How well do first-principles methods describe rock-salt InAs (Fm-3m)?

### Bulk modulus
| source | value | notes |
|---|---|---|
| measured | 40.6 GPa | 6-coordinate, high-pressure phase |
| RPBE | 56.54 GPa | calculated |
| LDA | 75.81 GPa | calculated |
| revPBE+D3(BJ) | 73.92 GPa | calculated |
| PET-OMat-S (machine-learned potential) | 64.16 GPa | calculated |
| PBEsol | 72.76 GPa | calculated |
| SOGGA | 76.32 GPa | calculated |
| PW91 | 61.72 GPa | calculated |
| HSE06 | 72.42 GPa | calculated |
| PBE | 61.59 GPa | calculated |
| HSEsol | 79.38 GPa | calculated |
| revPBE | 57.82 GPa | calculated |
| r2SCAN+SOC | 72.49 GPa | calculated |
| r²SCAN | 72.05 GPa | calculated |
| WC | 72.23 GPa | calculated |